Computed values

DFT (r2SCAN) run on Ba₃Mg₄Ga₄ (Immm) finished: plasma energy ħω_p = 2.36 eV, RMS Fermi velocity = 2.96 ×10⁵ m/s, resistivity–mean free path product (ρλ) = 29.2 ×10⁻¹⁶ Ω m², min. plasma freq. = 1.82 eV, maximum plasma frequency = 2.98 eV, electrical resistivity times electron mean free path (ρ·λ) for transport along the best axis = 19.4 ×10⁻¹⁶ Ω m²